formula; symmetry; case; method; remark; result
alpha-quartz SiO2; P3221; Cd on Si's site, charge +2, spin 2, about C2 symmetry, nucleus: Si with 4 O at 1.60 to 1.63 Å, 3.44 Å from the atom with the most spin, mean of 2 alike; DD-PBE0 on HSE06 geometries; "a lower, rearranged state exists; the ground state is unsure; the isotropic part lacks core polarization"; "isotropic ²⁹Si hyperfine coupling a 0.74 MHz; axial ²⁹Si hyperfine coupling b (A∥ = a + 2b) -0.14 MHz"
hydroxylated monoclinic HfO₂(-111) surface (2.3 terminal OH/nm², 2.3 bridging OH/nm²); -; "O atom (in MoO2; bonded to Mo) of the adsorbed product of the step O-H* + O-MoO2Cl* → (O)2MoO2* + HCl (earlier: MoO2Cl2 binds at O-H and loses Cl as HCl), coverage 0.76 per nm²"; r2SCAN ΔSCF on r2SCAN+rVV10 geometries; "not checked against measurements; the product may have lower forms"; "core-level O 1s binding-energy shift (relative to O bonded to Mo in gaseous MoO2Cl2) -3.09 eV; initial-state part of the O 1s shift (relative to O bonded to Mo in gaseous MoO2Cl2) -1.76 eV; final-state (screening) part of the O 1s shift (relative to O bonded to Mo in gaseous MoO2Cl2) -1.33 eV"